Relaxed structures from a DFT study of the reaction SiH3CH3* → CH3* + SiH3* on Co/Si-terminated CoSi(100) precovered with 6.8 CH3 per nm²

They can include metastable forms and reference structures, such as a clean host or a free molecule. Learned potentials proposed many of the starting structures, and made any amorphous part.

A slab (C8Co48H24Si48), relaxed in rev-vdW-DF2 with the first 48 atoms held:
128
Lattice="12.4992 0 0 -3.1248 9.3744 0 0 0 25" pbc="T T F"
Co 0 2.219 6
Co 6.25 2.219 6
Co 3.125 5.344 6
Co 9.374 5.344 6
Co 0 8.469 6
Co 6.25 8.469 6
Si 0.983 0 6.055
Si 7.232 0 6.055
Si 4.107 3.125 6.055
Si 10.357 3.125 6.055
Si 0.983 6.25 6.055
Si 7.232 6.25 6.055
Si 4.687 0.58 6.874
Si 10.937 0.58 6.874
Co 2.468 1.562 6.929
Co 8.718 1.562 6.929
Si 1.562 3.704 6.874
Si 7.812 3.704 6.874
Co -0.657 4.687 6.929
Co 5.593 4.687 6.929
Si -1.562 6.829 6.874
Si 4.687 6.829 6.874
Co 2.468 7.812 6.929
Co 8.718 7.812 6.929
Co 4.687 2.468 8.21
Co 10.937 2.468 8.21
Co 1.562 5.593 8.21
Co 7.812 5.593 8.21
Co -1.562 8.718 8.21
Co 4.687 8.718 8.21
Si 0.58 1.562 8.264
Si 6.829 1.562 8.264
Si 3.704 4.687 8.264
Si 9.954 4.687 8.264
Si 0.58 7.812 8.264
Si 6.829 7.812 8.264
Co 5.344 0 9.139
Co 11.594 0 9.139
Si 3.125 0.983 9.084
Si 9.374 0.983 9.084
Co 2.219 3.125 9.139
Co 8.469 3.125 9.139
Si 0 4.107 9.084
Si 6.25 4.107 9.084
Co -0.906 6.25 9.139
Co 5.344 6.25 9.139
Si 3.125 7.232 9.084
Si 9.374 7.232 9.084
Co 0.022 2.236 10.415
Co 6.256 2.229 10.414
Co 3.135 5.342 10.425
Co 9.4 5.346 10.42
Co 0.022 8.492 10.411
Co 6.275 8.472 10.407
Si 0.985 0.01 10.479
Si 4.096 3.118 10.506
Si 10.358 3.13 10.484
Si 0.978 6.231 10.504
Si 7.244 6.235 10.483
Si 4.11 9.369 10.468
Si 10.959 0.546 11.306
Si 4.707 0.556 11.316
Co 8.723 1.524 11.341
Si 1.566 3.696 11.337
Si 7.836 3.684 11.324
Co 5.613 4.669 11.314
Si -1.543 6.799 11.31
Si 4.712 6.795 11.31
Co 2.489 7.75 11.34
Co 8.734 7.761 11.345
Co 2.478 1.543 11.403
Co -0.638 4.654 11.369
Co 10.941 2.452 12.538
Co -1.541 8.707 12.526
Co 4.724 8.699 12.527
Co 4.704 2.471 12.606
Co 1.589 5.6 12.608
Co 7.876 5.606 12.586
Si 6.824 1.54 12.754
Si 0.569 1.583 12.797
Si 3.752 4.697 12.843
Si 0.571 7.823 12.768
Si 6.82 7.788 12.769
Si 9.989 4.66 12.862
Co 2.277 9.286 13.379
Co 8.482 9.305 13.409
Co 2.288 3.12 13.467
Co 8.446 3.057 13.452
Si 6.339 4.045 13.473
Co 5.411 6.119 13.524
Co -0.841 6.168 13.479
Si 9.482 0.901 13.562
Si 3.279 7.157 13.594
Si 9.523 7.17 13.579
Si 3.284 0.89 13.668
Si 0.064 4.002 13.761
C 8.811 1.593 15.24
H 8.397 2.669 15.244
C 8.851 7.926 15.218
C 2.679 7.97 15.236
H 8.396 8.992 15.164
H 2.297 9.057 15.16
C 2.628 3.897 15.276
C 2.841 0.745 15.531
C -0.488 3.439 15.522
H 3.699 3.823 15.519
H 2.287 4.922 15.482
C 5.53 6.345 15.51
C -0.768 6.455 15.453
H 7.989 0.987 15.646
H -0.268 2.367 15.639
H 10.928 3.592 15.63
H 1.777 0.927 15.744
H 8.045 7.329 15.663
H 1.86 7.431 15.73
H 5.605 7.421 15.735
H -0.897 7.513 15.702
H 0.215 6.126 15.823
H 2.061 3.207 15.917
H 6.438 5.843 15.879
H 9.679 8.044 15.929
H 3.541 8.056 15.911
H -0.022 9.111 15.876
H 9.65 1.64 15.95
H -1.543 5.877 15.976
H 4.668 5.926 16.047
H 3.451 1.471 16.089
H 0.023 4.005 16.312
